{"formula": "trigonal Hf₃S₄Te₂", "sg": "P3̄m1", "xc": "rev-vdW-DF2", "energy of formation [eV per atom]": -1.4}
{"formula": "rhombohedral Al₅P₂BiSb₂", "sg": "R3m", "xc": "SevenNet-0 (machine-learned potential)", "shear modulus (Hill average) [GPa]": 21.02, "Young's modulus (Hill average) [GPa]": 55.87, "elastic constant C11 [GPa]": 83.00, "elastic constant C12 [GPa]": 38.49, "elastic constant C13 [GPa]": 37.77, "elastic constant C33 [GPa]": 97.63}
{"formula": "cubic RhPtAgAl", "sg": "F4̄3m", "xc": "TM", "volume [Å³ per atom]": 15}
{"formula": "tetragonal BaYFe₄P₄", "sg": "P4/mmm", "case": "at 3 GPa", "xc": "MACE-MPA-0 (machine-learned potential)", "shear modulus (Hill average) [GPa]": 57.45, "Young's modulus (Hill average) [GPa]": 142.5, "elastic constant C11 [GPa]": 219.9, "elastic constant C12 [GPa]": 62.83, "elastic constant C13 [GPa]": 66.85, "elastic constant C33 [GPa]": 84.09}